First-principles data

Task: estimate the r²SCAN result for MnCo₂Ni₉ (I4/mmm) (I4/mmm order with 67% unlike pairs).
Answer: average volume per atom 10.8 Å3/atom

Q: What does AM05 give for VCd₃ (Pm3̄m) (remark: not the ground state)?
A: The total magnetic moment per atom is 0.62 μ_B/atom.

Task: estimate the MACE-MPA-0 (machine-learned potential) result for CuSbTe (Pmn2₁).
Answer: modulus of rigidity (Hill average) 15.02 GPa, Hill-averaged Young's modulus 41.12 GPa, Poisson's ratio (Hill) 0.369, longitudinal sound speed in the polycrystalline material 3.200 km/s, shear sound speed (polycrystalline) 1.458 km/s and Debye temperature from elastic constants 168.4 K

Task: estimate the HSE06 result for TiZnIn (P6₃/mmc).
Answer: DOS within ~0.2 eV of E_F 0.253 states/eV per atom, modulus of rigidity (Hill average) 61.09 GPa, Hill-averaged Young's modulus 153.3 GPa, single-crystal elastic constant C11 186.3 GPa, single-crystal elastic constant C12 90.71 GPa and single-crystal elastic constant C13 46.00 GPa

Q: What does r²SCAN give for Co₃Pd₄Ni (Pmm2) (+1% uniaxial strain along [010])?
A: The total magnetic moment per atom is 1.03 μ_B/atom.

Q: What does HSE06@PBE give for SnSi5C6 (R3) (-3% uniaxial strain along [0001], other dimensions held)?
A: The theoretical lowest direct bandgap is 3.822 eV.

Task: estimate the HSE06 result for CaAu₄P₂ (R3̄m) (remark: doubtful: it includes the strain energy of another functional's geometry).
Answer: E_f -0.24 eV per atom

Task: estimate the PBEsol result for AgCuPdSn (Pmmm).
Answer: theoretical band gap 0.00 eV

Task: estimate the MACE-MPA-0 (machine-learned potential) result for La6O6SeS2 (P-31m) (remark: without LO-TO splitting).
Answer: top zone-centre optical mode 411 cm-1

Q: What does revTPSS give for InGaMgO4 (R3m) (+1.6% biaxial strain in the (0001) plane, other dimensions held) (remark: doubtful)?
A: The reciprocal of the direction-averaged inverse hole effective mass is 2.897 m₀.

Q: What does PBEsol0 give for Cu2PbSnSeTe3 (Ama2)?
A: The theoretical lowest direct bandgap is 1.829 eV.

Q: What does PET-MAD-S 1.6 (machine-learned potential) give for TaNb₇ (I4/mmm)?
A: The single-crystal elastic constant C44 is 9.18 GPa, the Poisson's ratio (Hill) is 0.441, the longitudinal sound speed in the polycrystalline material is 3.654 km/s, the shear sound speed (polycrystalline) is 1.190 km/s and the Debye temperature from elastic constants is 153.3 K.

Q: What does PBEsol give for PtNiGeSi (P4mm)?
A: The average volume per atom is 13.7 Å3/atom.

Task: estimate the evGW0@r2SCAN result for BaLaNiSbO₆ (Cm) (remark: doubtful: the step to a band edge, which was taken from another method's bands, may not hold here).
Answer: theoretical band gap 4.22 eV

Task: estimate the sX-LDA result for NaLiSc₂S₄ (P3m1) (at 16 GPa).
Answer: theoretical band gap 1.65 eV

Q: What does MS0 give for In₅GaP₂As₄ (P4mm)?
A: The DOS within ~0.4 eV of E_F is 0.464 states/eV per atom.

Task: estimate the HSE06 result for Al₂TaNbO₈ (P1̄).
Answer: theoretical lowest direct bandgap 4.878 eV

Q: What does PET-OMat-S (machine-learned potential) give for CoNiAl3 (Imm2) (+1% biaxial strain in the (100) plane, other dimensions held)?
A: The ΔE vs. the undeformed cell is 2.403 meV atom⁻¹ and the mean in-plane stress (negative in compression) is 2.797 GPa.

Task: estimate the PBEsol result for Co₂Hf₃Ge₄ (C2/m).
Answer: E_f -0.61 eV per atom

Task: estimate the SevenNet-0 (machine-learned potential) result for Sr₃HfTiO₇ (I4mm) (+2.25% biaxial strain in the (110) plane, other dimensions held).
Answer: ΔE vs. the undeformed cell 13.16 meV atom⁻¹ and mean in-plane stress (negative in compression) 6.268 GPa

Q: What does HSE06 give for Gd₂CN₂O₂ (P3̄m1) (+0.8% biaxial strain in the (0001) plane)?
A: The total magnetic moment per atom is 2.00 μ_B/atom.

Task: estimate the r²SCAN result for CrFe₂Ni₅ (I4/mmm) (-2% biaxial strain in the (001) plane) (remark: doubtful: it relaxed to a cell whose proportions differ from the given one's by over 8%).
Answer: theoretical band gap 0.00 eV

Q: What does revTPSS give for Ta4Mo3 (I4/mmm)?
A: The average volume per atom is 16.6 Å3/atom.

Q: What does BEEF-vdW give for Cr2Ni2AgAu3 (Fmmm)?
A: The DOS within ~0.2 eV of E_F is 0.810 states/eV per atom, the electron spin polarization in an energy window around E_F is 63.78 % and the highest spin moment of any atom is 3.621 μB.

Q: What does HISS give for CsPrCdSe₃ (Cmcm)?
A: The total magnetic moment per atom is 0.33 μ_B/atom.

Q: What does PBEsol give for TiSiGe (Fdd2) (+3% uniaxial strain along [100])?
A: The DOS within ~0.2 eV of E_F is 0.351 states/eV per atom and the axial stress under uniaxial loading (tensile positive) is 7.043 GPa.

Q: What does HSE06 give for La₃CuSnSe₇ (P6₃) (+2% biaxial strain in the (0001) plane, other dimensions held)?
A: The theoretical band gap is 2.35 eV.

Task: estimate the HSE06+D3 result for Al₂GaSe₃ (C2/m) (on the lattice of Al2GaS3).
Answer: theoretical band gap 2.10 eV

Task: estimate the vdW-DF2 result for platinum diselenide (Pa3̄).
Answer: DOS within ~0.4 eV of E_F 0.642 states/eV per atom

Task: estimate the r²SCAN result for Ta₅Ru (C2/m).
Answer: average volume per atom 17.2 Å3/atom

Q: What does HSE03 give for Hf₂MoSe₃Te₃ (P3m1)?
A: The DOS within ~0.2 eV of E_F is 0.222 states/eV per atom.

Experiment gives In2O3 (Ia-3) an electron mass of 0.3 m_e (density-of-states).
Task: estimate the PBEsol result for indium oxide (C2/m).
Answer: average electron effective mass 0.12 m₀